Computed values

Boltzmann equation in the hybrid HSE06 run on scheelite LiYF₄, temperature: 100 finished: average lattice thermal conductivity at 100 K from the Boltzmann transport equation (HSE06) = 28.23 W/mK, lattice thermal conductivity along the least conductive direction at 100 K (BTE, HSE06) = 26.23 W/mK, lattice thermal conductivity anisotropy ratio κ_max/κ_min at 100 K (BTE, HSE06) = 1.23, mean frequency-normalised phonon linewidth at 100 K from HSE06 Boltzmann transport = 0.40 %, relative coherence contribution to the lattice thermal conductivity at 100 K (BTE, HSE06) = 0.00 %
Boltzmann equation in the hybrid HSE06 run on CuBO₃ (Pnma), temperature: 100 finished: average lattice thermal conductivity at 100 K from the Boltzmann transport equation (HSE06) = 14.22 W/mK, lattice thermal conductivity along the least conductive direction at 100 K (BTE, HSE06) = 11.68 W/mK, lattice thermal conductivity anisotropy ratio κ_max/κ_min at 100 K (BTE, HSE06) = 1.36, mean frequency-normalised phonon linewidth at 100 K from HSE06 Boltzmann transport = 1.13 %, relative coherence contribution to the lattice thermal conductivity at 100 K (BTE, HSE06) = 0.67 %